First-principles data

| formula | system | theory | remark | Re 4f7/2 BE (vs. EF, one-point calibration to experiment) [eV] | EB(Re 4f7/2) − EB(substrate Re 4f7/2) [eV] | ΔBE_initial(Re 4f7/2) vs. substrate peak [eV] | final-state (screening) contribution to the Re 4f7/2 binding energy shift from the substrate line [eV] |
|---|---|---|---|---|---|---|---|
| clean (0001) surface of rhenium | surface Re atom (bonded to 9 Re, and to N of the adsorbate; 0.1 Å above the adsorbate-free surface's top heavy atom; one of 2 alike) beside the adsorbed product of the step SiMe3(NMe2) → SiMe3* + NMe2*, adsorbed at a surface density of 0.95 × 10¹⁴ per cm² | r2SCAN ΔSCF on r2SCAN+rVV10 geometries | its lab check passed, but had no case like this; the product may have lower forms | 40.40 | -0.04 | 0.02 | -0.06 |